{"compound": "CH₃CCHCCH₃* decomposition to CH₃CCHCCH₂* + H* on NiAl(110)", "method": "non-spin-polarized r2SCAN+rVV10//rev-vdW-DF2", "remark": "the same calculation in rev-vdW-DF2 missed its lab check; these minima needn't be the lowest", "E_a,fwd (from the adjacent pre-TS minimum) [eV]": 0.450, "reverse reaction barrier, E_b,rev, from the minimum reached by downhill relaxation from the TS to the product side [eV]": 0.415}